Calculated properties

PET-OMat-S (machine-learned potential) gives Ca2TiBiSe6 in R-3 a cell volume per atom of 27.8 Å^3/atom.